Computed values

r2SCAN run on MgGa2Bi (P4/mmm) finished: mean Bader charge on magnesium atoms = 1.51 e, mean Bader charge on gallium atoms = -0.23 e, mean Bader charge on bismuth atoms = -1.06 e
HSE06 run on TlPdTe (#12) finished: theoretical Eg = 0.00 eV
r²SCAN+rVV10 run on Rb2CdU3S8 (R3m) finished: atomic volume = 32.0 Å^3/atom
r2SCAN run on Ti2ZnN (R-3m) finished: elastic tensor component C11 = 305 GPa, elastic tensor component C12 = 48.8 GPa, elastic tensor component C13 = 100 GPa, elastic tensor component C33 = 251 GPa, elastic tensor component C44 = 82.4 GPa, elastic tensor component C14 = 47.5 GPa
r2SCAN run on Ti₃Cr₉Si₄ (#6) finished: energy above the hull (EAH) = 119 meV/atom, cohesive energy = 4.24 eV/atom, theoretical density = 6.17 g cm⁻³
r2SCAN run on ScHf₂Rh₂ (#63) finished: L* = 75, CIELAB a* = 2, colour coordinate b* = 7, chroma in the CIE L*a*b* colour space = 8
r2SCAN run on V₄CuGaC₂ (#187) finished: Cu-site Vzz = -4.17 ×10²¹ V/m², EFG asymmetry (Cu) = 0.00, absolute value of eQV_zz/h at the copper nucleus = 22.2 MHz, Cu NQR frequency ν_NQR (highest line) = 11.1 MHz, Ga-site Vzz = -13.0 ×10²¹ V/m², EFG asymmetry (Ga) = 0.00
r2SCAN run on YbFe₆Ga₆ (#71) finished: atomic volume = 14.1 Å^3/atom
r2SCAN run on Er4Co3Ga16 (P4/mmm) finished: mean Bader charge on erbium atoms = 1.45 e, mean Bader charge on cobalt atoms = -0.55 e, mean Bader charge on gallium atoms = -0.26 e
HSE06 run on chlorine(IV) oxide (ClO₂) (#61) finished: theoretical Eg = 1.46 eV
r2SCAN run on Mg₅Ga₅Al₂ (#12) finished: bulk modulus B0 = 56 GPa
r2SCAN run on Sc₂Cu₃ (#43) finished: number of electrons in occupied 3d states per Sc atom = 1.9, occupied Sc 3d band center relative to the Fermi level = -1.88 eV, number of electrons in occupied 3d states per Cu atom = 9.7, occupied Cu 3d band center relative to the Fermi level = -3.45 eV